Simulation summary

Crystal  Space group  Case  Theory  Result
M'-TaYO₄  P2/c  under +2.4% shear between [100] and [010]  HSE06+BSE  binding energy of the lowest direct exciton 1.097 eV; energy of the lowest bright exciton 5.500 eV; refractive index at 589 nm with excitons 2.183
BaKAs  P-62m  constrained to the KBaSb lattice  N12  elastic constant C11 -9.63 GPa; elastic constant C12 40.01 GPa; elastic constant C13 3.47 GPa; elastic constant C33 27.17 GPa; elastic constant C44 4.78 GPa
AlLiCs₂H₆  Fm-3m  -  DFT-HSE06  onset of strong absorption (10 per μm) 5.127 eV; reflectance at 589 nm 10.01 %; refractive index at 589 nm 1.925; extinction coefficient at 589 nm 0.000; refractive index at 193 nm 2.380; extinction coefficient at 193 nm 1.055
TaNb2WCo8  P3m1  -  MACE-MPA-0 (machine-learned potential)  elastic constant C44 65.51 GPa; Poisson's ratio (Hill average) 0.349; longitudinal speed of sound in a polycrystal 5.392 km/s; transverse speed of sound in a polycrystal 2.599 km/s; elastic Debye temperature 373.4 K
BiNaS₂  Pm  -  DFT-r2SCAN  energy relative to the R3m order with 40% unlike pairs 46.12 meV/atom
NbMnO₃  R-3c  ferromagnetically ordered  DFT-HSE06  theoretical band gap 0.00 eV
SrRuFeP2  I-4m2  -  WC  volume 17.0 Å³/atom
As₈SeS₅Te₆  Pm  -  r²SCAN+D3(BJ)  theoretical smallest direct gap 0.454 eV